Calculated properties

MACE-MPA-0 (machine-learned potential) gives IrO₆Pb₂Sr (Fm3̄m, No. 225) (remark: without LO-TO splitting) a top zone-centre optical mode of 754 1/cm.